Simulation summary

r2SCAN+rVV10 predicts that lead-doped Hf<sub>0.5</sub>Zr<sub>0.5</sub>O<sub>2</sub>, monoclinic P21/c polymorph, 3.12% cation-site substitution, 1.56% of O sites vacant as compensation (σ = 0, single SQS configuration, Zr<sub>16</sub>Hf<sub>15</sub>PbO<sub>63</sub>) has an average AIM (Bader) charge of Pb of 1.37 e, an average AIM (Bader) charge of Hf of 2.72 e, an average AIM (Bader) charge of Zr of 2.68 e and an average AIM (Bader) charge of O of -1.35 e.
r2SCAN+rVV10 predicts that lead-doped Hf<sub>0.5</sub>Zr<sub>0.5</sub>O<sub>2</sub>, monoclinic P21/c polymorph, 6.25% cation-site substitution, 3.12% of O sites vacant as compensation (σ = 0, single SQS configuration, Hf<sub>15</sub>Zr<sub>15</sub>Pb<sub>2</sub>O<sub>62</sub>) has an average AIM (Bader) charge of Pb of 1.37 e, an average AIM (Bader) charge of Hf of 2.71 e, an average AIM (Bader) charge of Zr of 2.67 e and an average AIM (Bader) charge of O of -1.35 e.
r2SCAN+rVV10 gives monoclinic (P21/c) ZrO2 with Pb on 9.38% of the cation sites and compensating vacancies on 4.69% of the O sites (stress-free, one quasi-random Zr29Pb3O61 cell) an average AIM (Bader) charge of Pb of 1.36 e, an average AIM (Bader) charge of Zr of 2.67 e and an average AIM (Bader) charge of O of -1.34 e.